- K2LuInO4 [P2/m]: r²SCAN+D3(BJ) electron effective mass m* 0.35 m₀
- MgFePt2 [P4/mmm], +1% biaxial strain in the (001) plane: DFT-LDA density of electronic states g(E) within roughly 0.2 eV on either side of the Fermi level 0.547 states/eV per atom, average vF 4.684 10⁵ m/s, spin polarization around the Fermi energy -49.57 %, maximum local spin moment 2.976 μB
- ordered W0.75Mo0.25Ta2 [Immm]: EAM (force field) V/N 17.2 Å^3/atom
- Al3GaSe6 [Cm]: DFT (PBEsol) direction-averaged hole mass mh (harmonic mean) 0.471 m₀, GH 15.02 GPa, E_Hill 37.68 GPa, frequency of the highest optical mode at Γ in the computed cell 440.8 cm-1, excess enthalpy over a mechanical mixture of I41md Ga2Se3 and I41md Al2Se3 1.367 meV/atom, VRH Poisson's ratio 0.255